Simulation summary

Task: estimate the r2SCAN on r2SCAN+rVV10 geometries result for a surface Mo atom (bonded to H and 10 Mo, and to C and Ga of the adsorbate; 0.2 Å above the adsorbate-free surface's top heavy atom) beside reacted GaEt3 (split into C4H10Ga (on Mo) and C2H5 (on Mo)) on pristine molybdenum (110) substrate (at a coverage of 0.89/nm²) (remark: other products may be lower).
Answer: atoms-in-molecules (AIM) charge on Mo in the ground state 0.24 e and atoms-in-molecules (AIM) charge on Mo with the core vacancy present and its charge counted -0.20 e